When HgZn2Cl6 in C2/m is calculated with r²SCAN+rVV10, the density is 4.20 g/cm³ and the cohesive energy is 2.51 eV/atom.